Computed values

We ran VASP (PBE, full mesh) on 2 µm thick silicon with 5 × 10¹⁵ cm⁻³ background doping and Te–Ge centers and found that its log₁₀ Jd is -17.4 A/cm².